Computed values

first-order saddle point along the gas-phase oxidative-addition pathway from RhCl(CO) + HBr to RhHBrCl(CO), on the triplet surface; ωB97X-D3(BJ); Br-H distance (breaking bond): 1.87 Å; Br-H Mayer bond order (breaking bond): 0.31; Rh-Br distance (forming bond): 2.45 Å; Rh-Br Mayer bond order (forming bond): 0.80; Rh-H distance (forming bond): 1.57 Å; Rh-H Mayer bond order (forming bond): 0.64